Simulation summary

r²SCAN+rVV10 gives SrLa$_3$Se$_4$ (space group Cmmm) a Drude plasma frequency of 4.05 eV, a √⟨v_F²⟩ of 6.14 ×10⁵ m/s, a bulk resistivity × electron mean free path of 19.3 ×10⁻¹⁶ Ω m², a minimum unscreened plasma frequency of 3.84 eV, a ħω_p (max) of 4.36 eV and a ρ$_{0λ}$ along the best axis of 17.2 ×10⁻¹⁶ Ω m².

r²SCAN predicts that ScTi5Ga6 (space group C2/m) has a Drude plasma frequency of 3.51 eV, a √⟨v_F²⟩ of 3.55 ×10⁵ m/s, a bulk resistivity × electron mean free path of 16.0 ×10⁻¹⁶ Ω m², a minimum unscreened plasma frequency of 2.98 eV, a ħω_p (max) of 3.81 eV and a ρ$_{0λ}$ along the best axis of 13.7 ×10⁻¹⁶ Ω m².

r²SCAN gives Y$_2$HfCo (space group Pnma) a Drude plasma frequency of 2.10 eV, a √⟨v_F²⟩ of 1.98 ×10⁵ m/s, a bulk resistivity × electron mean free path of 23.6 ×10⁻¹⁶ Ω m², a minimum unscreened plasma frequency of 1.79 eV, a ħω_p (max) of 2.33 eV and a ρ$_{0λ}$ along the best axis of 19.7 ×10⁻¹⁶ Ω m².

r²SCAN gives Hf$_2$Ni$_3$Zn$_2$ (space group R$\bar{3}$m) a Drude plasma frequency of 3.20 eV, a √⟨v_F²⟩ of 3.67 ×10⁵ m/s, a bulk resistivity × electron mean free path of 19.0 ×10⁻¹⁶ Ω m², a minimum unscreened plasma frequency of 2.90 eV, a ħω_p (max) of 3.74 eV and a ρ$_{0λ}$ along the best axis of 13.2 ×10⁻¹⁶ Ω m².

r²SCAN predicts that Y2ZnIn3 (space group P63/mmc) has a Drude plasma frequency of 3.54 eV, a √⟨v_F²⟩ of 5.28 ×10⁵ m/s, a bulk resistivity × electron mean free path of 21.7 ×10⁻¹⁶ Ω m², a minimum unscreened plasma frequency of 3.46 eV, a ħω_p (max) of 3.69 eV and a ρ$_{0λ}$ along the best axis of 20.9 ×10⁻¹⁶ Ω m².

r²SCAN gives Y2Zn2In3 (space group Cmcm) a Drude plasma frequency of 3.01 eV, a √⟨v_F²⟩ of 5.57 ×10⁵ m/s, a bulk resistivity × electron mean free path of 32.8 ×10⁻¹⁶ Ω m², a minimum unscreened plasma frequency of 2.14 eV, a ħω_p (max) of 4.15 eV and a ρ$_{0λ}$ along the best axis of 17.9 ×10⁻¹⁶ Ω m².

r²SCAN gives MgAu6Ga (space group P4/mmm) a Drude plasma frequency of 7.12 eV, a √⟨v_F²⟩ of 10.1 ×10⁵ m/s, a bulk resistivity × electron mean free path of 10.1 ×10⁻¹⁶ Ω m², a minimum unscreened plasma frequency of 7.08 eV, a ħω_p (max) of 7.13 eV and a ρ$_{0λ}$ along the best axis of 9.99 ×10⁻¹⁶ Ω m².

r²SCAN gives Zr$_5$CoPt$_2$ (space group Pbam) a Drude plasma frequency of 2.63 eV, a √⟨v_F²⟩ of 2.48 ×10⁵ m/s, a bulk resistivity × electron mean free path of 19.1 ×10⁻¹⁶ Ω m², a minimum unscreened plasma frequency of 2.01 eV, a ħω_p (max) of 3.26 eV and a ρ$_{0λ}$ along the best axis of 13.4 ×10⁻¹⁶ Ω m².

r²SCAN gives Y$_6$Ge$_2$AsS$_3$ (space group C2/m) a Drude plasma frequency of 3.22 eV, a √⟨v_F²⟩ of 7.33 ×10⁵ m/s, a bulk resistivity × electron mean free path of 35.7 ×10⁻¹⁶ Ω m², a minimum unscreened plasma frequency of 2.77 eV, a ħω_p (max) of 3.52 eV and a ρ$_{0λ}$ along the best axis of 30.9 ×10⁻¹⁶ Ω m².

r²SCAN predicts that HfZrPt (space group Pnma) has a Drude plasma frequency of 2.03 eV, a √⟨v_F²⟩ of 2.22 ×10⁵ m/s, a bulk resistivity × electron mean free path of 30.5 ×10⁻¹⁶ Ω m², a minimum unscreened plasma frequency of 1.56 eV, a ħω_p (max) of 2.58 eV and a ρ$_{0λ}$ along the best axis of 21.2 ×10⁻¹⁶ Ω m².

r²SCAN+rVV10 predicts that Mn2RhTe6 (space group P-31m) has a Drude plasma frequency of 2.63 eV, a √⟨v_F²⟩ of 5.24 ×10⁵ m/s, a bulk resistivity × electron mean free path of 39.6 ×10⁻¹⁶ Ω m², a minimum unscreened plasma frequency of 2.33 eV, a ħω_p (max) of 2.77 eV and a ρ$_{0λ}$ along the best axis of 36.5 ×10⁻¹⁶ Ω m².

r²SCAN gives YSc2GeC (space group P4/mmm) a Drude plasma frequency of 3.10 eV, a √⟨v_F²⟩ of 3.87 ×10⁵ m/s, a bulk resistivity × electron mean free path of 20.1 ×10⁻¹⁶ Ω m², a minimum unscreened plasma frequency of 3.09 eV, a ħω_p (max) of 3.12 eV and a ρ$_{0λ}$ along the best axis of 19.9 ×10⁻¹⁶ Ω m².

r²SCAN predicts that Pd$_8$Ga$_2$Al (space group C2/m) has a Drude plasma frequency of 4.90 eV, a √⟨v_F²⟩ of 6.17 ×10⁵ m/s, a bulk resistivity × electron mean free path of 13.7 ×10⁻¹⁶ Ω m², a minimum unscreened plasma frequency of 4.75 eV, a ħω_p (max) of 5.17 eV and a ρ$_{0λ}$ along the best axis of 11.9 ×10⁻¹⁶ Ω m².

r²SCAN predicts that PdRuTe$_4$ (space group P2$_1$/c) has a Drude plasma frequency of 2.87 eV, a √⟨v_F²⟩ of 3.23 ×10⁵ m/s, a bulk resistivity × electron mean free path of 20.7 ×10⁻¹⁶ Ω m², a minimum unscreened plasma frequency of 2.48 eV, a ħω_p (max) of 3.05 eV and a ρ$_{0λ}$ along the best axis of 18.2 ×10⁻¹⁶ Ω m².

r²SCAN gives La2Au3Zn4Ge (space group P-4m2) a Drude plasma frequency of 4.28 eV, a √⟨v_F²⟩ of 4.74 ×10⁵ m/s, a bulk resistivity × electron mean free path of 13.9 ×10⁻¹⁶ Ω m², a minimum unscreened plasma frequency of 2.42 eV, a ħω_p (max) of 4.95 eV and a ρ$_{0λ}$ along the best axis of 10.5 ×10⁻¹⁶ Ω m².

r²SCAN predicts that V$_2$Ir$_9$Cu (space group P4/mmm) has a Drude plasma frequency of 5.00 eV, a √⟨v_F²⟩ of 4.49 ×10⁵ m/s, a bulk resistivity × electron mean free path of 9.73 ×10⁻¹⁶ Ω m², a minimum unscreened plasma frequency of 3.89 eV, a ħω_p (max) of 5.46 eV and a ρ$_{0λ}$ along the best axis of 8.00 ×10⁻¹⁶ Ω m².